Compound, Space group, Case, Method, Result
Ni4N3, I4/mmm, in the Mn4N3 lattice, DFT (PBEsol), mean nearest-neighbor separation 1.966 Å; average Ni-site bond length (first coordination sphere) 1.985 Å
CaMoMnP2, I-4m2, on the lattice of CaCrMnP2, DFT (PBEsol), mean nearest-neighbor separation 2.459 Å; average distance from the Mo site to its 4 nearest neighbors 2.335 Å
Rh8Au, I4/mmm, on the lattice of Rh8Ni, DFT (PBEsol), mean nearest-neighbor separation 2.597 Å; average distance from the Au site to its 12 nearest neighbors 2.688 Å
CsPbBr3, Cmcm, "ε = +2% along [100], all other strain components zero", HSE06 hybrid DFT, mean nearest-neighbor separation 3.174 Å; shortest Pb nearest-neighbour distance 3.023 Å; longest Pb bond length in the first coordination shell 3.091 Å
YAuOS, Cmme, on the lattice of LaAuOS, DFT (PBEsol), mean nearest-neighbor separation 2.335 Å; average distance from the Y site to its 4 nearest neighbors 2.291 Å
TiRuIr2Si5, P3m1, in the TiRuNi2Si5 lattice, r2SCAN meta-GGA, mean nearest-neighbor separation 2.373 Å; average distance from the Ir site to its 8 nearest neighbors 2.405 Å
Mn2Fe2Pt3, Cm, on the lattice of Mn2Fe2Co3, DFT (PBEsol), mean nearest-neighbor separation 2.315 Å; average distance from the Pt site to its 14 nearest neighbors 2.671 Å
YBr3, P63/m, in the CeBr3 lattice, DFT (PBEsol), mean nearest-neighbor separation 2.957 Å; average distance from the Y site to its 9 nearest neighbors 3.031 Å
La4SiGeBr4, P2/m, +2.4% shear strain between [100] and [010], HSE06+D3, mean nearest-neighbor separation 3.055 Å; shortest La nearest-neighbour distance 3.032 Å; longest La bond length in the first coordination shell 3.098 Å
NbRhCo4, F-43m, ↑↑↓↓ spin order, DFT (PBEsol), mean nearest-neighbor separation 2.456 Å
EuZnSbF, P4/nmm, sheared by +0.75% between the [001] and [100] axes, DFT (PBEsol), mean nearest-neighbor separation 2.604 Å; shortest Sb nearest-neighbour distance 2.705 Å; longest Sb bond length in the first coordination shell 2.716 Å
V, Im-3m, "+2.25% uniaxial strain along [111], other dimensions held", r2SCAN meta-GGA, mean nearest-neighbor separation 2.590 Å; shortest V nearest-neighbour distance 2.590 Å; longest V bond length in the first coordination shell 2.642 Å